formula, space group, case, theory, result, lab value
Pd2Al, "Pnma, No. 62", "gallium dopant on a palladium site (Ga(Pd)) (site 2 of 2), 1 in 16", optB88-vdW, D(E) averaged from about 0.4 eV below to about 0.4 eV above E_F 0.278 states/eV per atom, -
ScNi8Au3, R3m, "neutral Ni vacancy (site 1 of 4), 36-atom cell", GGA-PBEsol, D(E) averaged from about 0.4 eV below to about 0.4 eV above E_F 1.185 states/eV per atom; spin polarization near E_F -6.80 %; total spin magnetic moment of the cell 1.81 μ_B; largest atomic spin magnetic moment 0.279 μ_B, -
Sc4SbS2, P21/m, "neutral Sb vacancy, 28-atom cell", r²SCAN+SOC, D(E) averaged from about 0.4 eV below to about 0.4 eV above E_F 0.631 states/eV per atom, -
Sr3ZnN, "Pm-3m, No. 221", "neutral nitrogen vacancy (V(N)), 35-atom cell", SOGGA, D(E) averaged from about 0.4 eV below to about 0.4 eV above E_F 0.796 states/eV per atom, -
Zr6AlAs2, "P-62m, No. 189", -, HISS, D(E) averaged from about 0.4 eV below to about 0.4 eV above E_F 0.268 states/eV per atom, -
NbPt7, C2/m, "neutral Pt vacancy (next to 1 Nb and 11 Pt), 32-atom cell", HSE, D(E) averaged from about 0.4 eV below to about 0.4 eV above E_F 0.576 states/eV per atom, -
Mg6GaSn, "P4/mmm, No. 123", -, GGA-PBEsol, D(E) averaged from about 0.4 eV below to about 0.4 eV above E_F 0.377 states/eV per atom, -
Zr5TaGe4, P4/m, -, optB88-vdW, D(E) averaged from about 0.4 eV below to about 0.4 eV above E_F 0.642 states/eV per atom, -
Ge10Si5C, "P1, No. 1", -, GFN1-xTB (tight binding), D(E) averaged from about 0.4 eV below to about 0.4 eV above E_F 0.107 states/eV per atom, -
Ag7AuGe2Sb, "Cm, No. 8", -, r²SCAN+rVV10, D(E) averaged from about 0.4 eV below to about 0.4 eV above E_F 0.308 states/eV per atom, -
ZrMnZn2Cu2, "Imm2, No. 44", -, r²SCAN, D(E) averaged from about 0.4 eV below to about 0.4 eV above E_F 0.563 states/eV per atom; spin polarization near E_F -76.47 %; G_VRH 60.55 GPa; polycrystalline Young's modulus (Hill) 156.2 GPa; frequency of the highest optical mode at Γ in the computed cell 316.2 1/cm; largest atomic spin magnetic moment 3.936 μ_B, -
CoPd, "P-6m2, No. 187", -, AM05, D(E) averaged from about 0.4 eV below to about 0.4 eV above E_F 1.128 states/eV per atom; spin polarization near E_F -58.52 %; largest atomic spin magnetic moment 1.975 μ_B, "CoPd (phase not stated): ordered moment 2 μB (for Co, neutron diffraction)"